{"compound": "wurtzite-structure GaN containing 25 at.% beryllium and 25 at.% silicon relative to total cations", "system": "stress-free, single Ga24Be12Si12N48 special quasirandom structure, collective polarization reversal through the hexagonal-BN-like intermediate", "method": "HSE06 on r2SCAN+rVV10 geometries", "calculated electronic band gap (at the transition state) [eV]": 2.7}
{"compound": "a Si dangling bond (backed by three C) near the interface of SiO2 on 4H-SiC(11-20)", "system": "0.8 Å into the 4H-SiC from interface 1, total charge +1, reaction: Si-H + H in a bond of the channel → bare Si + H2", "method": "r2SCAN + transition-state theory with a kT/h prefactor", "remark": "one path at one site in one model; the bonds that change differ from those named; the H2 is bound to the site; may include a change elsewhere in the stack; the same calculation in HSE06 missed its lab check", "order of magnitude, log10(k/s⁻¹), of the forward rate with zero-point vibrational energy correction at 125 °C": 1.4, "order of magnitude, log10(k/s⁻¹), of the forward rate with zero-point vibrational energy correction at 400 °C": 6.3, "common logarithm of the zero-point-corrected back-reaction rate in s⁻¹ at 125 °C": 3.4, "common logarithm of the zero-point-corrected back-reaction rate in s⁻¹ at 400 °C": 7.5}
{"compound": "polar orthorhombic (Pca21) Hf0.5Zr0.5O2 with Ti on 12.5% of the cation sites", "system": "(111) film at +2% biaxial strain, one quasi-random Hf14Zr14Ti4O64 cell, uniform polarization reversal with the polar and spacer layers swapping roles", "method": "GGA-PBEsol", "remark": "not checked against measurements", "switching barrier Eb [meV per formula unit]": 34.5, "end-point energy difference of the switching path (final minus initial) at fixed dopant arrangement [meV per formula unit]": -2.3, "½ΔP on switching, c-axis component [μC/cm2]": 41.8}
{"compound": "oxygen at an interstitial site near the junction of orthorhombic-phase Hf0.5Zr0.5O2(100) and amorphous Al2O3", "system": "0.6 Å into the orthorhombic Hf0.5Zr0.5O2 from interface 1, bonded to 1 Hf + 1 O + 1 Zr at charge 0, bonded to 2 Al + 1 Hf + 1 Zr at charge -2", "method": "HSE", "remark": "one site in one model; shallow levels aren't counted; the defect moves or rebonds away from this site; its depth differs with its charge", "stable charge state (EF at VBM of orthorhombic Hf0.5Zr0.5O2) [e]": 0.00, "stable charge state with the Fermi level at the CBM of orthorhombic Hf0.5Zr0.5O2 [e]": -2}
{"compound": "SrTiO3/SrHfO3 superlattice (perovskite structure, (110) orientation)", "system": "3:1 cation layers per repeat, no external stress", "method": "HSE06 on r2SCAN+rVV10 geometries", "remark": "not checked against measurements", "excess energy over a mechanical mixture of 0.75 perovskite SrTiO3 and 0.25 perovskite SrHfO3 [meV per formula unit]": 64.3}
{"compound": "gaseous MoCl(CO)2", "system": "name: dicarbonylchloromolybdenum", "method": "G0W0@ωB97X-D3(BJ)//ωB97X-D3(BJ)", "remark": "not checked against measurements; a ground state's spin is unsure", "binding energy of occupied level 13, counted from the highest, with levels of like energy grouped [eV]": 19.5, "binding energy of occupied level 14, counted from the highest, with levels of like energy grouped [eV]": 24.0, "binding energy of occupied level 15, counted from the highest, with levels of like energy grouped [eV]": 35.1}
{"compound": "N at a subsurface interstitial site of Si-terminated NbSi2(10-12)", "system": "1.0 N atoms/nm², lowest-energy site within 2.15 Å below the surface", "method": "RPBE on rescaled rev-vdW-DF2 geometries", "remark": "the same calculation in rev-vdW-DF2 missed its lab check on pure metals", "ΔE_abs for NH3(g) → N(abs) + 3/2 H2(g) (negative if exothermic) [eV]": 1.44, "energy relative to adsorbed N [eV]": 1.44}
{"compound": "Zn-doped rock-salt MgO (8 Zn replacing Mg in 16 formula units)", "system": "single stress-free SQS, space group P1, pseudocubic axes a ≤ b ≤ c, single-domain response at 0 K and constant strain", "method": "DFT-LDA", "remark": "the same calculation in r2SCAN+rVV10 missed its lab check; r2SCAN+rVV10 misses the rise in permittivity seen in real (Be,Mg)O films", "lowest principal static k-value": 14.6, "intermediate principal component of the diagonalized static dielectric tensor": 15.0, "maximum principal static relative permittivity": 15.6}
{"compound": "hydroxylated m-HfO2(001) slab carrying 7.6 bridging OH groups per square nanometre", "system": "reaction O-H* + (O)2GaMe* → (O)3Ga* + CH4 (later ligand exchange; following O-H* + GaMe3 → O-GaMe2* + CH4 and then O-H* + O-GaMe2* → (O)2GaMe* + CH4; the grafted Ga is bonded to three O of the surface), 1.06 nm² surface cell", "method": "RPBE//r2SCAN+rVV10", "remark": "r2SCAN+rVV10 missed its lab check on barriers; a higher saddle may lie on the way; may be largely strain", "activation energy [eV]": 2.17, "transition-state energy relative to the adsorbed products [eV]": 1.00}
{"compound": "TaN", "space_group": "P-6m2", "system": "Na_i migration", "method": "RPBE on r2SCAN geometries", "remark": "not checked against measurements", "diffusion barrier along [001] [eV]": 2.72, "migration energy for three-dimensional diffusion [eV]": 2.72, "dissolution energy of Na at the rate-limiting saddle point (reference: bulk sodium) [eV]": 13.79}
{"compound": "α-AlF3(01-12) at its sixfold site", "system": "reaction AlCl* + 2 F* → Al vacancy + AlF2Cl(g) at a top Al atom (originally bonded to 6 F), 1.92 nm² cell", "method": "r2SCAN+rVV10", "remark": "not checked against measurements", "desorption energy (E_des) of the etch product [eV]": 5.62}
{"compound": "HfSiO4", "space_group": "I41/amd", "system": "Al on Si's site next to P on Si's site, charge -1, spin 1/2, about C1 symmetry, nucleus: O with 1 P at 1.69 Å and 2 Hf at 2.11 to 2.17 Å, 1.69 Å from the atom with the most spin", "method": "DD-PBE0 on HSE06 geometries", "remark": "this charge is never the stable one", "isotropic hyperfine interaction with the oxygen-17 nucleus [MHz]": -153, "anisotropic part b of the ¹⁷O hyperfine interaction (A∥ = a_iso + 2b) [MHz]": -27.6, "eQV_zz/h at the ¹⁷O nucleus [MHz]": -4.14, "atomic spin population (Voronoi partitioning) [electrons]": 0.173}
{"compound": "amorphous In-Zn-O with In:Zn = 1:2", "system": "Zn atom (bonded to 4 O; 3.95 Å from the defect) at an O vacancy with one H 2.9 Å away (charge -1; as H on metal; the missing O was bonded to 4 Zn; the metals nearest to the vacant site are Zn at 1.5 Å, Zn at 1.6 Å, Zn at 1.8 Å, Zn at 2.3 Å and Zn at 3.2 Å)", "method": "r²SCAN", "remark": "such values missed their lab check; a learned potential made the glass; it may ionize in a larger cell; metals trap two of the electrons, and in HSE06 such forms are almost never as stable as charge +1", "⁶⁷Zn quadrupolar coupling constant C_Q [MHz]": -29.6, "electric-field-gradient (EFG) asymmetry η": 0.86}
{"compound": "β-Si3N4(0001) surface terminated with 6.0 NH2 and 6.0 NH per nm²", "system": "band of the N-H stretch of weakly hydrogen-bonded NH bonded to Ru and Si (one mode per cell) at the reacting site after the step N-H* + RuCp2 → N-Ru(C5H5)* + CpH, 1.5 nm² supercell", "method": "HSE06-D3(BJ)", "remark": "such values missed their lab check in r2SCAN+rVV10; the product may have lower forms", "harmonic vibrational frequency [1/cm]": 3601}
{"compound": "Al(CH3)3I_ads + MoO2I_ads → Al(CH3)2I_ads + MoO2(CH3)I_ads over Mo(111)", "method": "r2SCAN+rVV10//rev-vdW-DF2", "remark": "the same calculation in rev-vdW-DF2 missed its lab check; a pose with a barely broken bond is lower; the path may rise further; only an estimate, as no saddle converged", "activation barrier from reactants adsorbed at infinite separation [eV]": 1.22}
{"compound": "amorphous In-Ga oxide (In:Ga = 1:5)", "system": "Ga atom (bonded to 4 O; 2.93 Å from the defect) at an O vacancy (charge +2; the missing O was bonded to 3 Ga; nearest metals Ga at 2.2 Å, Ga at 2.6 Å, Ga at 2.9 Å, Ga at 3.1 Å and Ga at 3.1 Å)", "method": "r²SCAN", "remark": "not checked against measurements; a learned potential made the glass; without the cell's charged background, about 0.2 eV higher per unit of positive charge; with the core hole its sign may differ", "initial-state gallium 1s core-electron binding energy minus its mean value in the film without defects [eV]": 0.62, "change in the atom's initial-state Ga 1s binding energy on introducing the defect [eV]": 0.24}
{"compound": "aqueous reaction of HF2⁻ and NH4⁺ with Si(NH2)(OH)2-N(SiH3)2 (a model cluster for Si3N4) that breaks the Si–N bond", "system": "reactants plus 3 explicit H2O, preformed etchant complex conc. 1 M, associative mechanism", "method": "LC-ωPBE-D3(BJ)/SMD//B3LYP-D4", "remark": "this method missed its lab check", "Gibbs energy ΔG at 25 °C of the third intermediate (an adduct) referenced to infinitely separated reactants [kJ/mol]": -6.5, "Gibbs free energy of the fourth transition state (Si-N bond cleavage) relative to the separated reactants at 25 °C [kJ/mol]": 2.7, "Gibbs free energy change from the separated reactants to the product complex at 25 °C [kJ/mol]": -40.8}
{"compound": "In-Ga-Zn oxide (amorphous, 1:3:2 metal atomic ratio)", "system": "Ga atom (neighbours O at 1.81, 1.83, 1.91 and 1.95 Å; nearest metal Zn at 2.96 Å; 3.86 Å from the defect) at interstitial H (charge +1; as a hydroxyl; nearest metals Ga at 2.3 Å, Ga at 2.4 Å, Zn at 2.5 Å, Zn at 2.9 Å and Ga at 3.1 Å)", "method": "r2SCAN ΔSCF", "remark": "not checked against measurements; a learned potential made the glass; includes a lasting rearrangement of the glass; without the cell's charged background, about 0.2 eV higher per unit of positive charge", "Ga 2p chemical shift in binding energy, referenced to the average of all Ga sites in the defect-free film [eV]": 0.37}
{"compound": "In-Ga-Zn oxide (amorphous, 2:1:2 metal atomic ratio)", "system": "O atom (bonded to 2 In, 1 Ga and 1 Zn at 2.06 to 2.17 Å), pristine structure from quench run 7", "method": "r2SCAN with semicore states", "remark": "such values missed their lab check; a learned potential made the glass", "C_Q(¹⁷O) [MHz]": -3.00}
{"compound": "In-Ga-Zn oxide (amorphous, 3:1:1 metal atomic ratio)", "system": "In atom (neighbours O at 2.16, 2.22, 2.29, 2.30 and 2.36 Å; H at 1.80 Å; nearest metal In at 3.29 Å; 1.8 Å from the defect) at interstitial H (charge -1; as H on metal; nearest metals In at 1.8 Å, In at 2.2 Å, In at 2.8 Å, Ga at 3.6 Å and In at 3.6 Å)", "method": "r²SCAN", "remark": "not checked against measurements; a learned potential made the glass; the structure isn't a minimum in HSE06; usually not the lowest form at this charge; includes a lasting rearrangement of the glass; without the cell's charged background, about 0.2 eV higher per unit of positive charge; with the core hole its sign may differ", "initial-state indium 1s core-electron binding energy minus its mean value in the film without defects [eV]": 0.22, "change in the atom's initial-state In 1s binding energy on introducing the defect [eV]": 0.26}
{"compound": "amorphous In-Ga-O with In:Ga = 1:2", "system": "In atom (bonded to 4 O; to 5 O without the defect; 2.73 Å from the defect) at an O vacancy holding one H (charge +1; as H on metal; the missing O was bonded to 2 In and 1 Ga; nearest metals Ga at 1.9 Å, In at 2.7 Å, Ga at 3.0 Å, Ga at 3.2 Å and In at 3.2 Å)", "method": "LAK on r2SCAN geometries", "remark": "such values missed their lab check, which had only other elements; a learned potential made the glass; the sign means little, as η is near 1", "¹¹⁵In C_Q [MHz]": 283}
{"compound": "one fluorine atom introduced into the amorphous Cu50Ta50 structure", "system": "in one cell, at the highest saddle of the easiest endless path, with nearby atoms Ta 2.12, Ta 2.17, Cu 2.27, Cu 2.32, Ta 2.34, Ta 2.66, Ta 2.72 Å away", "method": "r²SCAN", "remark": "a learned potential made the glass", "partial charge on fluorine from Bader analysis [e]": -0.85, "rough estimate of the partial volume of fluorine [Å^3]": 9.0, "maximum atomic displacement in the host (occurring for Cu) [Å]": 0.61}
{"compound": "amorphous In-Zn-O with In:Zn = 1:5", "system": "In atom (bonded to 6 O; 3.60 Å from the defect) at an O vacancy holding one H (charge +1; as H on metal; the missing O was bonded to 4 Zn; nearest metals Zn at 1.9 Å, Zn at 2.0 Å, Zn at 2.0 Å, Zn at 2.6 Å and In at 3.0 Å)", "method": "LAK on r2SCAN geometries", "remark": "such values missed their lab check, which had only other elements; a learned potential made the glass", "¹¹⁵In C_Q [MHz]": -100}
{"compound": "bixbyite In2O3", "space_group": "Ia-3", "system": "Hf on In's site next to N on O's site, in its lowest form at each charge", "method": "r²SCAN", "remark": "the pair may not be bound; not checked against measurements", "relaxation volume of the defect with charge +1, electron chemical potential at the VBM [Å^3]": 1.3, "relaxation volume ΔV_rel of the +1 charge state, Fermi energy at the conduction band edge [Å^3]": 6.7}